Sc in place of Ga paired with O in place of N at the 180° domain wall on (10-10) in wurtzite GaN, the zigzag inversion boundary IDB*, charge +1, defect at (0.333, 0.667, 0) and (0.333, 0.667, -0.5) of the non-polar parent's cell, one defect per 99 Å² of wall, wall moving held flat; r²SCAN on r²SCAN+rVV10 geometries (remark: not checked against measurements); E_b of the pristine domain wall (same wall area): 3.418 eV
non-crystalline In–Ga–Zn oxide with [In]:[Ga]:[Zn] = 5:1:6, Zn atom (bonded to 5 O at 2.01 to 2.19 Å), defect-free, quenched sample 2; r²SCAN with semicore states (remark: such values missed their lab check; a learned potential made the glass); ⁶⁷Zn quadrupole coupling C_Q (eQV_zz/h): 10.7 MHz